Formula & Symmetry & Case & Method & Remark & Result \\
\hline
hexagonal close-packed palladium(101̄0) & - & 7.1 Å thick film & DFT (PBEsol) & doubtful: the cells may differ in a second way, such as a distortion that only some of them made, so their differences needn't come from the stated change & density of states N(E) averaged over approximately EF ± 0.2 eV 1.994 states/eV per atom \\
tetragonal WSi2 & I4/mmm & - & optB88-vdW & - & density of states N(E) averaged over approximately EF ± 0.2 eV 0.081 states/eV per atom \\
tetragonal La₂Sb(100) & I4/mmm, No. 139 & 4.7 Å thick film & DFT (r2SCAN) & - & density of states N(E) averaged over approximately EF ± 0.2 eV 1.710 states/eV per atom \\
trigonal AuAg₂ & P3̄m1, No. 164 & - & revPBE & - & density of states N(E) averaged over approximately EF ± 0.2 eV 0.276 states/eV per atom; average vF 13.06 10⁵ m/s \\
rhombohedral CoAg(112̄0) & R3̄m, No. 166 & 5.4 Å thick film & WC & - & density of states N(E) averaged over approximately EF ± 0.2 eV 1.233 states/eV per atom; spin polarisation of the electronic states near the Fermi level -72.20 %; largest single-site spin moment (m_max) 1.911 μB \\
Ta2Si & I4/mcm & (101) surface, 7.9 Å film & DFT (PBE) & - & density of states N(E) averaged over approximately EF ± 0.2 eV 0.815 states/eV per atom \\
L11 CoPt(112̄0) & - & 8.0 Å thick film & DFT (PBEsol) & - & density of states N(E) averaged over approximately EF ± 0.2 eV 1.288 states/eV per atom; spin polarisation of the electronic states near the Fermi level -66.45 %; largest single-site spin moment (m_max) 2.012 μB \\
ε-Au₃In & - & - & DFT (PBEsol) & - & density of states N(E) averaged over approximately EF ± 0.2 eV 0.297 states/eV per atom \\
cubic europium(II) sulfide & Fm3̄m, No. 225 & - & DFT (PBE) & doubtful & density of states N(E) averaged over approximately EF ± 0.2 eV 0.141 states/eV per atom; spin polarisation of the electronic states near the Fermi level 88.00 % \\
Hf2Zr3C2N3 & Immm & (010) surface, 6.8 Å film & DFT (PBEsol) & - & density of states N(E) averaged over approximately EF ± 0.2 eV 0.242 states/eV per atom \\
orthorhombic ordered Zr₀.₅Ti₀.₅Si & Pmn2₁, No. 31 & - & WC & - & density of states N(E) averaged over approximately EF ± 0.2 eV 0.293 states/eV per atom \\
orthorhombic CoAgSn₂ & Pmn2₁, No. 31 & - & DFT (PBEsol) & - & density of states N(E) averaged over approximately EF ± 0.2 eV 0.429 states/eV per atom \\
trigonal TaW₂MoN₄(112̄0) & P3m1, No. 156 & 7.2 Å thick film & DFT (PBE) & - & density of states N(E) averaged over approximately EF ± 0.2 eV 0.600 states/eV per atom \\
orthorhombic Zn₂Al₃(010) & Immm, No. 71 & 7.1 Å thick film & DFT (PBEsol) & - & density of states N(E) averaged over approximately EF ± 0.2 eV 0.471 states/eV per atom \\
tetragonal Ni₂Cu₃ & I4/mmm, No. 139 & - & DFT (r2SCAN) & doubtful & density of states N(E) averaged over approximately EF ± 0.2 eV 0.712 states/eV per atom \\
orthorhombic dimolybdenum carbide(001) & Pbcn, No. 60 & 5.2 Å thick film & DFT (PBE) & - & density of states N(E) averaged over approximately EF ± 0.2 eV 0.686 states/eV per atom \\
B20 manganese monosilicide(001) & - & 4.5 Å thick film & DFT (r2SCAN) & - & density of states N(E) averaged over approximately EF ± 0.2 eV 0.436 states/eV per atom; spin polarisation of the electronic states near the Fermi level -17.38 %; largest single-site spin moment (m_max) 3.029 μB \\
tetragonal dicopper antimonide(001) & P4/nmm, No. 129 & 18.4 Å thick film & PBE+D3(BJ) & doubtful & density of states N(E) averaged over approximately EF ± 0.2 eV 0.384 states/eV per atom \\
hexagonal hafnium nitride(101̄0) & P6₃/mmc, No. 194 & 5.4 Å thick film & DFT (r2SCAN) & - & density of states N(E) averaged over approximately EF ± 0.2 eV 0.248 states/eV per atom \\
Co2Ni3 & Immm & (001) surface, 18.4 Å film & DFT (LDA) & - & density of states N(E) averaged over approximately EF ± 0.2 eV 1.281 states/eV per atom; spin polarisation of the electronic states near the Fermi level -72.71 %; largest single-site spin moment (m_max) 1.823 μB \\
KTl2Bi & Fm-3m & (110) surface, 5.8 Å film & PBE+D3 & doubtful & density of states N(E) averaged over approximately EF ± 0.2 eV 0.227 states/eV per atom \\
hcp copper(101̄0) & P6₃/mmc, No. 194 & 10.9 Å thick film & DFT (PBE) & - & density of states N(E) averaged over approximately EF ± 0.2 eV 0.342 states/eV per atom \\
monoclinic Ni₃Sn₂Bi₂(110) & C2/m, No. 12 & 11.6 Å thick film & DFT (LDA) & - & density of states N(E) averaged over approximately EF ± 0.2 eV 0.485 states/eV per atom \\
WCu5 & P6322 & (10-10) surface, 11.6 Å film & DFT (PBEsol) & - & density of states N(E) averaged over approximately EF ± 0.2 eV 0.806 states/eV per atom \\